Formula & Symmetry & Method & Result \\
\hline
Ta49As6Se17 & P1, triclinic & r²SCAN+rVV10 & volume 18 Å^3/atom \\
VGaNa4N4 & P21212, orthorhombic & DFT-r2SCAN & volume 14 Å^3/atom \\
AlCoGe2Te6 & R3, rhombohedral & DFT-HSE06 & calculated band gap 1.5 eV \\
Na3LiMgS3O12 & Ia-3, cubic & DFT-r2SCAN & shear elastic modulus 33 GPa; Young's modulus E 85 GPa \\